Calculated properties

bare α-quartz SiO₂(0001) reconstructed into surface Si–O–Si bridges, etch step (*O)2SiF2 + HF(g) → (*O)SiF3 + *OH (HF breaking the Si-O back bond; once the site has reacted with 2 HF), 1.44 nm² cell
functional: HSE06-D3(BJ)//r²SCAN+rVV10 with a CCSD(T) cluster correction
remark: not checked against measurements
adsorption energy before reaction (negative if bound): -0.21 eV
reaction energy (from the separated reactants to the product): -0.24 eV

TiN(111), with a full layer of NH in the places of the next N, reaction N-H* + SiH2Cl2 → N-SiH2Cl* + HCl (first ligand exchange), 0.93 nm² cell
functional: RPBE//r²SCAN+rVV10
remark: not checked against measurements
adsorption energy before reaction (negative if bound): 0.20 eV
reaction energy (from the separated reactants to the separated products): 0.20 eV
reaction energy (from the separated reactants to the adsorbed products, before desorption): 0.29 eV
desorption energy of the gaseous product: -0.09 eV

unpassivated Si₀.₅Ge₀.₅(100), p(2×2) buckled-dimer reconstruction, etch step PF3(g) → F (on 1 Si) + PF2 (on 1 Ge) (PF3 breaking its P-F bond), 1.22 nm² cell
functional: RPBE//r²SCAN+rVV10
remark: not checked against measurements; one random arrangement of the alloy
adsorption energy before reaction (negative if bound): -0.19 eV
reaction energy (from the separated reactants to the product): -0.89 eV

non-crystalline HfO₂ with 6.7 F atoms per square nanometre, ligand transfer F* + SiCl3(CH3) → Cl* + SiFCl2(CH3), which hands Cl to a top Hf atom (originally bonded to 5 F and 1 O), 1.19 nm² cell
functional: rev-vdW-DF2//r²SCAN+rVV10
remark: not checked against measurements; one patch of a glass that a learned potential made; the surface is metastable, as it has a lower form
adsorption energy before reaction (negative if bound): -0.59 eV
reaction energy (from the separated reactants to the separated products): -0.21 eV
reaction energy (from the separated reactants to the adsorbed products, before desorption): -0.50 eV
desorption energy of the gaseous product: 0.29 eV

GaN(0001) with 0.75 ML Cl (relative to top-layer Ga), ligand transfer Cl* + HCOOH → HCOO* + HCl, which hands HCOO to a top Ga atom (originally bonded to 3 N and 2 Cl), 1.05 nm² cell
functional: ωB97M-V//r²SCAN+rVV10
remark: not checked against measurements; the polar slab has an unscreened field
adsorption energy before reaction (negative if bound): -0.87 eV
reaction energy (from the separated reactants to the separated products, in the surface's lowest form found): -0.71 eV

slab of Ge(111) whose top-layer atoms are each capped with one H, etch step (*Ge)GeH(OH)2 + H2O(g) → *GeH + GeH(OH)3(g) (H2O breaking the last Ge-Ge back bond), 1.25 nm² cell
functional: rev-vdW-DF2//r²SCAN+rVV10
remark: not checked against measurements
adsorption energy before reaction (negative if bound): -0.42 eV
reaction energy (from the separated reactants to the separated products): 0.34 eV
reaction energy (from the separated reactants to the adsorbed products, before desorption): 0.14 eV
desorption energy of the gaseous product: 0.20 eV

otherwise H-terminated InN(0001), reaction GeH4(g) + NH2* → NH(GeH3)* + H2(g) (exchange with a surface group; the two bonds swap partners) at a surface In atom, H on three top atoms in four, a neighbouring In bears H, 1.30 nm² cell
functional: r²SCAN+rVV10
remark: not checked against measurements; the surface rearranged as it relaxed
adsorption energy before reaction (negative if bound): -0.53 eV
reaction energy (from the separated reactants to the separated products): 0.31 eV
reaction energy (from the separated reactants to the adsorbed products, before desorption): 0.31 eV
desorption energy of the gaseous product: 0.00 eV

slab of Si(111) whose top-layer atoms are each capped with one H, etch step (*Si)3Si(OCH3) + HF(g) → (*Si)2SiF(OCH3) + *SiH (HF breaking the Si-Si back bond), 1.15 nm² cell
functional: r²SCAN+rVV10
remark: not checked against measurements
adsorption energy before reaction (negative if bound): -0.46 eV
reaction energy (from the separated reactants to the product): -0.58 eV

diamond(111) fully terminated by H, one per top-layer C atom, etch step (*C)2CH2 + H(g) → (*C)CH3 + *C• (H• breaking the C-C back bond; once the site has reacted with 1 H2), 0.88 nm² cell
functional: rev-vdW-DF2//r²SCAN+rVV10
remark: not checked against measurements
adsorption energy before reaction (negative if bound): -0.18 eV

hydroxylated α-Al₂O₃(0001) surface bearing 5.1 terminal and 5.1 bridging OH per nm², reaction O-H* + ZrCp(NMe2)3 → O-Zr(C5H5)(NMe2)2* + HNMe2 (first ligand exchange), 1.37 nm² cell
functional: r²SCAN+rVV10
remark: not checked against measurements
adsorption energy before reaction (negative if bound): -1.75 eV
reaction energy (from the separated reactants to the separated products, at the best site found): -1.82 eV

(0001) face of β-Si₃N₄ bearing 6.0 NH₂ and 6.0 NH per 100 Å², reaction Ga-N-H* + TaCl5 → Ga-N-TaCl4* + HCl (next cycle's ligand exchange; following N-H* + GaMe3 → N-GaMe2* + CH4 and then N-GaMe2* + NH3 → N-GaMe(NH2)* + CH4 and then N-GaMe(NH2)* + NH3 → N-Ga(NH2)2* + CH4; the grafted Ga is bonded to one N and one NH2 of the surface), 1.50 nm² cell
functional: rev-vdW-DF2//r²SCAN+rVV10
remark: not checked against measurements
adsorption energy before reaction (negative if bound): -1.94 eV
reaction energy (from the separated reactants to the separated products): -1.06 eV
reaction energy (from the separated reactants to the separated products, at the best site found): -1.27 eV
reaction energy (from the separated reactants to the adsorbed products, before desorption): -1.51 eV
desorption energy of the gaseous product: 0.45 eV

clean MgO(100), ligand transfer O* + BBr3 → O-BBr2* + Br*, which hands Br to a top Mg atom (originally bonded to 5 O), 1.41 nm² cell
functional: ωB97M-V//r²SCAN+rVV10
remark: not checked against measurements
adsorption energy before reaction (negative if bound): -2.45 eV

anatase TiO₂(001) surface hydroxylated with 4.7 singly coordinated (terminal) OH per nm², reaction O-H* + Ti(C5Me5)(OMe)3 → O-Ti(OMe)3* + C5Me5H (first ligand exchange), 1.28 nm² cell
functional: RPBE//r²SCAN+rVV10
remark: not checked against measurements
adsorption energy before reaction (negative if bound): 0.09 eV
reaction energy (from the separated reactants to the separated products): -0.58 eV
reaction energy (from the separated reactants to the separated products, at the best site found): -0.43 eV
reaction energy (from the separated reactants to the adsorbed products, before desorption): 1.59 eV
desorption energy of the gaseous product: -2.17 eV

Cl-covered Ge(001)-2×1, reaction SiH4(g) + Cl* → SiH3* + HCl(g) (exchange with a surface group; the two bonds swap partners) at a surface Sn atom next to Ge, 2.56 nm² cell
functional: r²SCAN+rVV10
remark: not checked against measurements
adsorption energy before reaction (negative if bound): -0.18 eV
reaction energy (from the separated reactants to the separated products): 0.23 eV
reaction energy (from the separated reactants to the adsorbed products, before desorption): 0.10 eV
desorption energy of the gaseous product: 0.13 eV

β-ZrF₄(100) with one added ZrF₄ unit, ligand transfer F* + HBr → Br* + HF, which hands Br to the added Zr atom (originally bonded to 6 F), 1.54 nm² cell
functional: ωB97M-V//r²SCAN+rVV10
remark: not checked against measurements
adsorption energy before reaction (negative if bound): -0.41 eV
reaction energy (from the separated reactants to the separated products): 0.30 eV
reaction energy (from the separated reactants to the adsorbed products, before desorption): -0.26 eV
desorption energy of the gaseous product: 0.56 eV